Computed values

harmonic transition-state theory on r2SCAN+rVV10//rev-vdW-DF2 predicts that the loss of one Cl atom from adsorbed Hf(NH3)Cl4 to the Hf/N-terminated HfN(100) surface, leaving Hf(NH3)Cl3* and Cl* (remark: the same calculation in rev-vdW-DF2 missed its lab check on barriers) has a log10 of the forward rate constant in s⁻¹ (200 °C) of 2.4, a log10 of the forward rate constant in s⁻¹ (300 °C) of 4.2, a log10 of the forward rate constant in s⁻¹ (400 °C) of 5.4 and a log10 of the backward rate constant in s⁻¹ (300 °C, per site at unit coverages) of 9.1.
harmonic transition-state theory on rev-vdW-DF2 gives IrF6* → IrF5* + F* on Ir(211) precovered with 3.7 Al/nm² (simulation cell of 1.09 nm² in the surface plane) (remark: this method missed its lab check on clean surfaces' barriers; the surface itself rearranges; it may split as it lands; may be too fast, as any rise to the separated fragments isn't counted) a log10 of the forward rate constant in s⁻¹ (200 °C) of 12.3, a log10 of the forward rate constant in s⁻¹ (300 °C) of 12.3 and a log10 of the forward rate constant in s⁻¹ (400 °C) of 12.3.
harmonic transition-state theory on r2SCAN+rVV10//rev-vdW-DF2 gives the reaction RhCp(CO)* → Rh(CO)* + (Cp)* on Rh(100) (remark: the same calculation in rev-vdW-DF2 missed its lab check on barriers; a ligand is bound by another atom than usual; an adsorbate's ring lies on the surface, and has nearly left its metal) a log10 of the forward rate constant in s⁻¹ (200 °C) of 6.5, a log10 of the forward rate constant in s⁻¹ (300 °C) of 7.7 and a log10 of the forward rate constant in s⁻¹ (400 °C) of 8.5.
harmonic transition-state theory on rev-vdW-DF2 predicts that MoF5* → MoF4* + F* on Mo(110) precovered with 10.7 O/nm² (simulation cell of 1.12 nm² in the surface plane) (remark: this method missed its lab check on clean surfaces' barriers; the layer rearranges into a higher form than its reference, and a lower one may exist; an adsorbed state may be short-lived; it may split as it lands; the layer has a lower arrangement that the search missed; the barrier may be too high, as the path starts above the reactants' lowest state; may be too fast, as any rise to the separated fragments isn't counted) has a log10 of the forward rate constant in s⁻¹ (200 °C) of 1.9, a log10 of the forward rate constant in s⁻¹ (300 °C) of 3.8 and a log10 of the forward rate constant in s⁻¹ (400 °C) of 5.1.
harmonic transition-state theory on RPBE//rev-vdW-DF2 predicts that the elementary step *Al(CH3CH(CH2)CH3)2F → *Al(CH3CH(CH2)CH3)F + *CH3CH(CH2)CH3 over the Al-terminated NiAl (100) facet (remark: the barrier may be far too high, as the top wasn't joined to the reactant; no saddle, as the path falls straight to the products) has a log10 of the forward rate constant in s⁻¹ (200 °C) of 10.3, a log10 of the forward rate constant in s⁻¹ (300 °C) of 10.6, a log10 of the forward rate constant in s⁻¹ (400 °C) of 10.9, a log10 of the backward rate constant in s⁻¹ (300 °C, per site at unit coverages) of 4.3 and a log10 of the reaction probability per collision from the gas (300 °C) of -0.2.
harmonic transition-state theory on rev-vdW-DF2 predicts that Ru(CH3CH(CH2)CH3)Cl3* → RuCl3* + CH3CH(CH2)CH3* on the Al/Ru-terminated RuAl(110) surface (remark: this method missed its lab check on barriers) has a log10 of the forward rate constant in s⁻¹ (200 °C) of 5.5, a log10 of the forward rate constant in s⁻¹ (300 °C) of 6.9, a log10 of the forward rate constant in s⁻¹ (400 °C) of 8.0 and a log10 of the backward rate constant in s⁻¹ (300 °C, per site at unit coverages) of 9.2.
harmonic transition-state theory on rev-vdW-DF2 predicts that the surface reaction PtCl2(CO)2* → PtCl(CO)2* + Cl* over PtSi(011), Si-terminated, axes b < a < c, with a preadsorbed Pt density of 17.7 per nm² (simulation cell of 1.58 nm² in the surface plane) (remark: this method missed its lab check on clean surfaces' barriers; the surface itself rearranges; an adsorbed state may be short-lived; may be too fast, as any rise to the separated fragments isn't counted) has a log10 of the forward rate constant in s⁻¹ (200 °C) of 10.3, a log10 of the forward rate constant in s⁻¹ (300 °C) of 10.7 and a log10 of the forward rate constant in s⁻¹ (400 °C) of 10.9.
harmonic transition-state theory on optB88-vdW//rev-vdW-DF2 gives the reaction cyclo[C(CHCH2)CHCHCHCH]* → cyclo[C(CCH2)CHCHCHCH]* + H* on Ni-terminated δ-Ni2Si(100) (axes b < a < c) precovered with 15.3 Si per nm² (simulation cell of 1.05 nm² in the surface plane) (remark: the same calculation in rev-vdW-DF2 missed its lab check on clean surfaces' barriers; the barrier may be too high, as the path starts above the reactants' lowest state) a log10 of the forward rate constant in s⁻¹ (200 °C) of -3.6, a log10 of the forward rate constant in s⁻¹ (300 °C) of -0.6 and a log10 of the forward rate constant in s⁻¹ (400 °C) of 1.4.
harmonic transition-state theory on optB88-vdW//rev-vdW-DF2 predicts that the reaction Pt(CH3)2(CO)2* → Pt(CH2)(CH3)(CO)2* + H* on Pt(111) (remark: the same calculation in rev-vdW-DF2 missed its lab check on barriers) has a log10 of the forward rate constant in s⁻¹ (200 °C) of 3.0, a log10 of the forward rate constant in s⁻¹ (300 °C) of 4.7, a log10 of the forward rate constant in s⁻¹ (400 °C) of 5.9 and a log10 of the reaction probability per collision from the gas (300 °C) of 0.0.
harmonic transition-state theory on optB88-vdW//rev-vdW-DF2 gives the dissociation of adsorbed O3 into adsorbed O2 and O on PF3-precovered Ru(0001) (2.9 PF3 per nm²) (simulation cell of 1.02 nm² in the surface plane) (remark: the same calculation in rev-vdW-DF2 missed its lab check on clean surfaces' barriers; an adsorbed state may be short-lived; only a state on top of the layer, and a chemisorbed one may have been missed; it may split as it lands; no saddle was found on the path) a log10 of the forward rate constant in s⁻¹ (200 °C) of 12.6, a log10 of the forward rate constant in s⁻¹ (300 °C) of 12.8 and a log10 of the forward rate constant in s⁻¹ (400 °C) of 13.0.
harmonic transition-state theory on r2SCAN+rVV10//rev-vdW-DF2 predicts that SiH2I2* dissociation to SiH2I* + I* on the (111) face of Si-terminated CoSi2 carrying 1.3 ⁱPr-amd per nm² (1.49 nm² cell, iPr-amd: N,N'-diisopropylacetamidinate) (remark: the same calculation in rev-vdW-DF2 missed its lab check on clean surfaces' barriers) has a log10 of the forward rate constant in s⁻¹ (200 °C) of 9.8, a log10 of the forward rate constant in s⁻¹ (300 °C) of 10.2, a log10 of the forward rate constant in s⁻¹ (400 °C) of 10.5, a log10 of the backward rate constant in s⁻¹ (300 °C, per site at unit coverages) of -4.9 and a log10 of the reaction probability per collision from the gas (300 °C, if the layer doesn't block it) of -2.2.
harmonic transition-state theory on RPBE//rev-vdW-DF2 gives CHCN* dissociation to CH* and CN* on the mixed Ni/Si termination of NiSi(010) (b < a < c setting) a log10 of the forward rate constant in s⁻¹ (200 °C) of 1.6, a log10 of the forward rate constant in s⁻¹ (300 °C) of 3.6, a log10 of the forward rate constant in s⁻¹ (400 °C) of 4.9 and a log10 of the backward rate constant in s⁻¹ (300 °C, per site at unit coverages) of 2.5.
harmonic transition-state theory on RPBE//rev-vdW-DF2 predicts that the reaction Ti(CH3CH(CH2)O)(CH3CH(CH3)O)* → Ti(CH3CH(CH3)O)* + CH3CH(CH2)O* on Si/Ti-terminated Ti5Si3(0001) (remark: the program warned about an electronic state) has a log10 of the forward rate constant in s⁻¹ (200 °C) of -2.5, a log10 of the forward rate constant in s⁻¹ (300 °C) of 0.3, a log10 of the forward rate constant in s⁻¹ (400 °C) of 2.3 and a log10 of the backward rate constant in s⁻¹ (300 °C, per site at unit coverages) of 4.6.
harmonic transition-state theory on r2SCAN+rVV10//rev-vdW-DF2 predicts that the reaction TiI4* → TiI3* + I* on Al-terminated γ-TiAl(110) precovered with 8.8 CH3 per nm² (simulation cell of 1.37 nm² in the surface plane) (remark: the same calculation in rev-vdW-DF2 missed its lab check on clean surfaces' barriers; the surface itself rearranges; the energy of spin polarization is rev-vdW-DF2's; the layer rearranges into a lower form than its reference; the layer has a lower arrangement that the search missed; counts from the reactant's rearranged layer; the search may have missed a lower arrangement of the layer; may include a further rebuilding of the surface; the layer is metastable; the slab's lower magnetic state isn't used; may be too fast, as any rise to the separated fragments isn't counted; DFT didn't follow the whole path) has a log10 of the forward rate constant in s⁻¹ (200 °C) of 7.2, a log10 of the forward rate constant in s⁻¹ (300 °C) of 8.1 and a log10 of the forward rate constant in s⁻¹ (400 °C) of 8.7.
harmonic transition-state theory on optB88-vdW//rev-vdW-DF2 predicts that the HBr* → Br* + H* elementary step on the (110) facet of ZrAl3 in the D0₂₃ structure (Al termination) (remark: the same calculation in rev-vdW-DF2 missed its lab check on barriers) has a log10 of the forward rate constant in s⁻¹ (200 °C) of 12.1, a log10 of the forward rate constant in s⁻¹ (300 °C) of 12.2, a log10 of the forward rate constant in s⁻¹ (400 °C) of 12.2, a log10 of the backward rate constant in s⁻¹ (300 °C, per site at unit coverages) of -3.8 and a log10 of the reaction probability per collision from the gas (300 °C) of -0.1.
harmonic transition-state theory on RPBE//rev-vdW-DF2 predicts that the step CCHCHCHCHCC* → CHCHCHC* + CHCC* on the θ phase of CuAl2, (101) facet, Al/Cu-terminated (remark: the surface itself rearranges; the barrier may be far too high, as the path may not begin at the reactant's lowest pose) has a log10 of the forward rate constant in s⁻¹ (200 °C) of -4.8, a log10 of the forward rate constant in s⁻¹ (300 °C) of -1.8, a log10 of the forward rate constant in s⁻¹ (400 °C) of 0.4 and a log10 of the backward rate constant in s⁻¹ (300 °C, per site at unit coverages) of 3.5.
harmonic transition-state theory on rev-vdW-DF2 predicts that MoF5(ads) → MoF4(ads) + F(ads) on MoSi2(112) (tetragonal, Si termination, Cl precoverage 6.5 nm⁻²) (simulation cell of 1.24 nm² in the surface plane) (remark: this method missed its lab check on clean surfaces' barriers; the surface itself rearranges; the layer rearranges into a higher form than its reference, and a lower one may exist; may include a further rebuilding of the surface; may be too fast, as any rise to the separated fragments isn't counted) has a log10 of the forward rate constant in s⁻¹ (200 °C) of 6.1, a log10 of the forward rate constant in s⁻¹ (300 °C) of 7.0, a log10 of the forward rate constant in s⁻¹ (400 °C) of 7.6 and a log10 of the reaction probability per collision from the gas (300 °C, if the layer doesn't block it) of -0.6.
harmonic transition-state theory on r2SCAN+rVV10//rev-vdW-DF2 predicts that SiH3Cl* → SiH3* + Cl* on the Si-terminated MnP-type RhSi(011) surface (b < a < c setting) with 12.6 Si nm⁻² preadsorbed (simulation cell of 1.58 nm² in the surface plane) (remark: the same calculation in rev-vdW-DF2 missed its lab check on clean surfaces' barriers; the search may have missed a lower arrangement of the layer) has a log10 of the forward rate constant in s⁻¹ (200 °C) of 6.7, a log10 of the forward rate constant in s⁻¹ (300 °C) of 7.6, a log10 of the forward rate constant in s⁻¹ (400 °C) of 8.1 and a log10 of the reaction probability per collision from the gas (300 °C) of -4.6.
harmonic transition-state theory on optB88-vdW//rev-vdW-DF2 gives the reaction Si2H6* → 2 SiH3* on Co/Si-terminated CoSi(100) precovered with 1.9 (EtCp) per nm² (simulation cell of 1.56 nm² in the surface plane) (remark: the same calculation in rev-vdW-DF2 missed its lab check on clean surfaces' barriers; it may split as it lands; the barrier may be too high, as the path starts above the reactants' lowest state; a lower path, on which other bonds change too, may exist) a log10 of the forward rate constant in s⁻¹ (200 °C) of -1.2, a log10 of the forward rate constant in s⁻¹ (300 °C) of 1.2 and a log10 of the forward rate constant in s⁻¹ (400 °C) of 2.9.
harmonic transition-state theory on optB88-vdW//rev-vdW-DF2 predicts that the reaction cyclo[C(CH2CH3)CH2CH2CHCH]* → EtCpH* + H* on Al-terminated Ni2Al3(10-11) (EtCpH: 1-ethylcyclopentadiene) (remark: the same calculation in rev-vdW-DF2 missed its lab check on barriers) has a log10 of the forward rate constant in s⁻¹ (200 °C) of 2.8, a log10 of the forward rate constant in s⁻¹ (300 °C) of 4.6, a log10 of the forward rate constant in s⁻¹ (400 °C) of 5.9 and a log10 of the backward rate constant in s⁻¹ (300 °C, per site at unit coverages) of 3.5.
harmonic transition-state theory on r2SCAN+rVV10//rev-vdW-DF2 predicts that Nb(CH3)3Cl2* → Nb(CH2)(CH3)2Cl2* + H* on the Si-terminated NbSi2(10-12) surface with 6.5 CH3/nm² preadsorbed (simulation cell of 1.53 nm² in the surface plane) (remark: the same calculation in rev-vdW-DF2 missed its lab check on clean surfaces' barriers; the surface itself rearranges; the barrier may be far too high, as the path may not begin at the reactant's lowest pose; the saddle has no imaginary mode on a rigid slab; the layer rearranges into a higher form than its reference, and a lower one may exist; may include a further rebuilding of the surface; may be too fast, as any rise to the separated fragments isn't counted) has a log10 of the forward rate constant in s⁻¹ (200 °C) of -4.3, a log10 of the forward rate constant in s⁻¹ (300 °C) of -2.2 and a log10 of the forward rate constant in s⁻¹ (400 °C) of -0.7.